DFT results

Crystal & Symmetry & Case & Theory & Calculated smallest direct gap [eV] \\
\hline
AgCuO6Ta2 & No. 155 & ε_[0001] = -1%, uniaxial & optB86b-vdW & 0.830 \\
lanthanum yttrium oxide (LaYO3) & No. 156 & ε_[0001] = +1.5%, uniaxial & LDA & 4.355 \\